Simulation summary

- Ti2MoCo (P4/mmm, no. 123): r²SCAN+SOC near-Fermi-level density of states (DOS, window half-width ≈ 0.4 eV) 0.815 states/eV per atom, maximum site-projected spin moment 1.210 Bohr magnetons, largest single-atom μ_orb (magnitude) 0.047 Bohr magnetons
- zinc blende beryllium sulfide (F-43m, no. 216), substitutional Co on the Be site (Co_Be), 1 in 27: HSE06 theoretical largest eigenvalue gap in the neighborhood of the Fermi level 3.260 eV, theoretical electronic gap between occupied and empty levels 3.260 eV, net spin magnetization integrated over the cell 3 Bohr magnetons, maximum site-projected spin moment 2.488 Bohr magnetons; vs experiment: undoped BeS (F-43m): band gap = 5.5 eV
- Ti6Al3C2N (P6_322, no. 182): PET-OMat-S (machine-learned potential) polycrystalline shear modulus in the Voigt-Reuss-Hill approximation 109.6 GPa, polycrystalline Young's modulus (Hill) 259.2 GPa, maximum phonon frequency at Γ (simulation cell) 667.7 cm⁻¹, mixing enthalpy with respect to P63/mmc Ti2AlN and P63/mmc Ti2AlC -9.678 meV/atom, ν_VRH 0.182, vL (polycrystal) 8.305 km s⁻¹
- MnAu8Cu2, (110) slab, about 8 Å thick (on the ordered crystal's own axes), with Ag for the outermost Au: PBEsol vacuum work function 4.59 eV
- Ba2CoMoO6 (Fm-3m), Nb substituting for Mo, 1 in 4: r2SCAN lattice parameter a 8.067 Å, mean dopant-site bond length (CN = 6) 2.009 Å, atomic volume change ΔΩ/Ω0 0.387 %
- CoNi2InSb (P-6m2): optB88-vdW (remark: without LO-TO splitting) ω_max(Γ) 290 cm⁻¹
- (100)-oriented magnesium titanate surface (P-1, no. 2), 5.0 Å film: MACE-MPA-0 (machine-learned potential) surface energy σ 0.80 J/m²
- FrLiPo (P4/nmm, no. 129): r2SCAN theoretical largest eigenvalue gap in the neighborhood of the Fermi level 1.691 eV, theoretical electronic gap between occupied and empty levels 1.691 eV
- (100)-oriented ordered Hg0.6Zn0.4Te surface (Imm2, no. 44), 4.5 Å film: r2SCAN surface energy σ 0.17 J/m²
- Y2Ir4CuP3 (P-4m2, no. 115), neutral Cu vacancy defect (Vac_Cu), 40-atom cell: vdW-DF-cx near-Fermi-level density of states (DOS, window half-width ≈ 0.4 eV) 0.340 states/eV per atom
- ordered Mg0.5Zn2.5Hf2 (P4/mmm, no. 123): PET-MAD-S 1.6 (machine-learned potential) (remark: doubtful: it relaxed to a cell whose proportions differ from the given one's by over 8%) lowest optical phonon frequency at Γ (imaginary shown as negative) 44.36 cm⁻¹
- In3GaAl4N8 (P-4, no. 81), neutral Ga on the In site (Ga_In) (site 2 of 2), 32-atom cell, from the pure elements: PET-MAD-S 1.6 (machine-learned potential) defect formation energy -1.01 eV
- Rh7Si (Pmm2, no. 25): PBEsol cell volume per atom 13.5 Å³/atom
- AuAg2Sn (I-4m2, no. 119): HISS near-Fermi-level density of states (DOS, window half-width ≈ 0.2 eV) 0.181 states/eV per atom, average band velocity magnitude at EF 12.73 10⁵ m/s
- rock-salt NbC (Fm-3m): vdW-DF3-opt2 near-Fermi-level density of states (DOS, window half-width ≈ 0.4 eV) 0.374 states/eV per atom
- Mg9In2Al (P4/mmm, no. 123): r2SCAN lattice parameter a 4.423 Å, c 13.35 Å
- Zr6VGa2, (10-10) slab, about 13 Å thick (on the ordered crystal's own axes), with Al for the outermost Ga: HSE06 (remark: doubtful) net magnetization 0.14 μB per atom
- ScAgZrS4 (Imma, no. 74), substitutional O on the S site (O_S) (next to 1 Ag, 2 Sc and 1 Zr), 1 in 16: HSE06 theoretical largest eigenvalue gap in the neighborhood of the Fermi level 1.480 eV, theoretical electronic gap between occupied and empty levels 1.480 eV
- YRuIrSi2 (I-4m2, no. 119): HSE06 compression modulus 178 GPa
- Tl2TeCl2Br4 (C2/m): r2SCAN lattice parameter a 12.59 Å, length of lattice vector b 7.539 Å, c 7.676 Å
- In6N3PAs2 (P3m1): LDA near-Fermi-level density of states (DOS, window half-width ≈ 0.4 eV) 0.145 states/eV per atom
- Zr5Ge3 (Fmmm, no. 69), substitutional Sb on the Ge site (Sb_Ge) (9-fold site), 1 in 12: MACE-MPA-0 (machine-learned potential) energy of substitution 0.70 eV
- TiNiCu4Al2 (Pmmm, no. 47), neutral Ni on the Al site (Ni_Al) (next to 2 Al, 8 Cu and 2 Ti), 32-atom cell: HSE06 near-Fermi-level density of states (DOS, window half-width ≈ 0.4 eV) 0.405 states/eV per atom
- (010)-oriented Hg3SeTe2 surface (Imm2, no. 44), 13.6 Å film: r2SCAN IP 5.11 eV